Simulation summary

With DFT-LDA, we obtain for IrTiSi₂ (Pmc2₁) an E_form of -0.58 eV atom⁻¹.
With MS-B86bl, we obtain for Ta₂ZrN (P4/nmm) an E_form of -0.80 eV atom⁻¹.
With MACE-MPA-0 (machine-learned potential), we obtain for Na₆O₂S (P3̄1m) an E_form of -1.17 eV atom⁻¹.
Calculations on InRu₃Sc₄ (P4/mmm) with r2SCAN+rVV10 (remark: doubtful: it includes the strain energy of another functional's geometry) yield an E_form of -0.59 eV atom⁻¹.
With optB88-vdW, we obtain for SnAl₂BaO₆ (P3̄m1) (remark: doubtful: it includes the strain energy of another functional's geometry) an E_form of -2.51 eV atom⁻¹.
With MACE-MPA-0 (machine-learned potential), we obtain for Ba₂Zn₂SiPb (P6̄m2) an E_form of -0.35 eV atom⁻¹.
With optB86b-vdW, we obtain for OsAgO4 (I-4) (remark: doubtful: it includes the strain energy of another functional's geometry) an E_form of -0.66 eV atom⁻¹.
Calculations on Li6YLuAs4 (C2/m) with AM05 (remark: doubtful: it includes the strain energy of another functional's geometry) yield an E_form of -0.96 eV atom⁻¹.
With PET-OMat-S (machine-learned potential), we obtain for Al₆CoSr (P4/mmm) an E_form of -0.25 eV atom⁻¹.
Calculations on KCsBr₂ (Fm3̄m) with LAK yield an E_form of -2.08 eV atom⁻¹.
Calculations on VBa₂O₄ (I4/mmm) with HSE06 hybrid DFT yield an E_form of -2.82 eV atom⁻¹.
With r2SCAN meta-GGA, we obtain for TaTl₂KO₄ (Cm) an E_form of -2.01 eV atom⁻¹.
With r2SCAN meta-GGA, we obtain for BiHgBaNa (F4̄3m) an E_form of -0.75 eV atom⁻¹.
With DFT-LDA, we obtain for Ti3InN (Pmmm) (remark: doubtful: it includes the strain energy of another functional's geometry) an E_form of -1.08 eV atom⁻¹.
With GGA-PBEsol, we obtain for Zr6ZnAg (Pm-3) an E_form of -0.11 eV atom⁻¹.
With HSE06 hybrid DFT, we obtain for InTi₃C (Cmmm) (remark: doubtful: it includes the strain energy of another functional's geometry) an E_form of -0.60 eV atom⁻¹.
Calculations on BeCdGe2P4 (I-4) with r2SCAN meta-GGA yield an E_form of -0.21 eV atom⁻¹.
With SevenNet-0+D3(BJ) (machine-learned potential), we obtain for Ca₄PBiBrCl (P2/m) an E_form of -1.54 eV atom⁻¹.
With HSE06 hybrid DFT, we obtain for NiSrGeN (P4/nmm) (remark: doubtful: it includes the strain energy of another functional's geometry) an E_form of -0.55 eV atom⁻¹.
Calculations on Al₄AsO₃ (I4/mmm) with DFT-LDA yield an E_form of -1.21 eV atom⁻¹.
With GGA-PBEsol, we obtain for Zn₅Si (P6̄2m) an E_form of 0.14 eV atom⁻¹.
With DFT-LDA, we obtain for RuCuAg₂ (P4mm) an E_form of 0.33 eV atom⁻¹.
Calculations on Ni₄Pt₂CoFe (C222) with HSE06 hybrid DFT yield an E_form of -0.35 eV atom⁻¹.
With GGA-PBEsol, we obtain for Ti₃PtTa₂ (R3̄m) an E_form of -0.34 eV atom⁻¹.
With DFT-LDA, we obtain for niobia (C2/m) (remark: doubtful: it includes the strain energy of another functional's geometry) an E_form of -2.90 eV atom⁻¹. In the lab, Nb2O5 (phase not stated) shows a formation enthalpy of -2.87 eV/atom (298 K).
Calculations on Cd2AlBiO6 (R3) with r2SCAN+D4 (remark: doubtful: it includes the strain energy of another functional's geometry) yield an E_form of -1.68 eV atom⁻¹.
With optB88-vdW, we obtain for Sr₆Te₄SSe (C2/m) (remark: doubtful: it includes the strain energy of another functional's geometry) an E_form of -1.98 eV atom⁻¹.
With r2SCAN meta-GGA, we obtain for Ge8SSe3Te4 (R-3m) an E_form of -0.05 eV atom⁻¹.
With GGA-PBEsol, we obtain for CaSe2 (C2/c) an E_form of -1.29 eV atom⁻¹.
Calculations on La₂Ba₂O₂SeS₂ (C2/m) with r2SCAN+D3(BJ)-ATM (remark: doubtful: it includes the strain energy of another functional's geometry) yield an E_form of -2.86 eV atom⁻¹.
Calculations on LaInSe2 (Pmn21) with TM yield an E_form of -1.41 eV atom⁻¹.
Calculations on Sn₇C (Cm) with DFT-LDA yield an E_form of 0.47 eV atom⁻¹.